First-principles data

r2SCAN predicts that SrPt$_2$GaGe [P4/nmm] has an electrons per atom (filled shells, Pt 5d) of 9.1, a band centre from the Fermi level (filled shells, Pt 5d) of -3.65 eV, an electrons per atom (filled shells, Ga 4s) of 1.3, a band centre from the Fermi level (filled shells, Ga 4s) of -6.55 eV, an electrons per atom (filled shells, Ga 4p) of 2.2 and a band centre from the Fermi level (filled shells, Ga 4p) of -3.38 eV. r²SCAN+rVV10 gives C16H24AgKN4O12 [I4/m] an electrons per atom (filled shells, O 2p) of 4.8, a band centre from the valence band top (filled shells, O 2p) of -2.89 eV, an electrons per atom (filled shells, N 2p) of 3.9, a band centre from the valence band top (filled shells, N 2p) of -4.74 eV, an electrons per atom (filled shells, H 1s) of 0.6 and a band centre from the valence band top (filled shells, H 1s) of -5.10 eV. r2SCAN predicts that GaZr2(PO4)3 [R-3c] has an electrons per atom (filled shells, P 3p) of 1.0, a band centre from the valence band top (filled shells, P 3p) of -5.30 eV, an electrons per atom (filled shells, O 2p) of 5.0 and a band centre from the valence band top (filled shells, O 2p) of -2.96 eV. r²SCAN+rVV10 gives Tl$_3$BiPu$_2$S$_6$ [C2/m] an electrons per atom (filled shells, Tl 6s) of 1.9, a band centre from the valence band top (filled shells, Tl 6s) of -4.82 eV, an electrons per atom (filled shells, Tl 6p) of 0.9, an electrons per atom (filled shells, Bi 6s) of 1.9, a band centre from the valence band top (filled shells, Bi 6s) of -10.43 eV and an electrons per atom (filled shells, Bi 6p) of 2.1. r²SCAN+rVV10 predicts that C22H36F8I2N2O2 [P-1] has an electrons per atom (filled shells, C 2p) of 2.7, a band centre from the valence band top (filled shells, C 2p) of -5.43 eV, an electrons per atom (filled shells, H 1s) of 0.7, a band centre from the valence band top (filled shells, H 1s) of -5.23 eV, an electrons per atom (filled shells, O 2p) of 4.4 and a band centre from the valence band top (filled shells, O 2p) of -3.80 eV. r2SCAN gives Ca4GaSb [Pnma] an electrons per atom (filled shells, Sb 5p) of 5.0 and a band centre from the valence band top (filled shells, Sb 5p) of -2.58 eV. r2SCAN predicts that Hf$_4$Fe$_3$Al$_{16}$ [P4/mmm] has an electrons per atom (filled shells, Hf 5d) of 3.4, a band centre from the Fermi level (filled shells, Hf 5d) of -2.80 eV, an electrons per atom (filled shells, Fe 3d) of 7.3, a band centre from the Fermi level (filled shells, Fe 3d) of -1.67 eV, an electrons per atom (filled shells, Al 3p) of 2.2 and a band centre from the Fermi level (filled shells, Al 3p) of -3.85 eV. r²SCAN+rVV10 gives KCd$_3$Cl$_7$·4H$_2$O [P2$_1$/m] an electrons per atom (filled shells, H 1s) of 0.4, a band centre from the valence band top (filled shells, H 1s) of -6.82 eV, an electrons per atom (filled shells, Cl 3p) of 5.7 and a band centre from the valence band top (filled shells, Cl 3p) of -1.33 eV. r²SCAN+rVV10 gives C$_{13}$H$_{18}$N$_4$O$_3$ [C2/c] an electrons per atom (filled shells, N 2p) of 3.6 and a band centre from the valence band top (filled shells, N 2p) of -4.22 eV. r2SCAN predicts that TiWMoMn [F-43m] has an electrons per atom (filled shells, Mn 3d) of 5.8 and a band centre from the Fermi level (filled shells, Mn 3d) of -1.84 eV. r2SCAN predicts that Pb$_6$O(BO$_3$)$_3$F [Pbcm] has an electrons per atom (filled shells, O 2p) of 4.9, a band centre from the valence band top (filled shells, O 2p) of -2.86 eV, an electrons per atom (filled shells, F 2p) of 5.6 and a band centre from the valence band top (filled shells, F 2p) of -2.78 eV. r2SCAN predicts that YGaAl [C2/m] has an electrons per atom (filled shells, Al 3p) of 2.1 and a band centre from the Fermi level (filled shells, Al 3p) of -3.02 eV.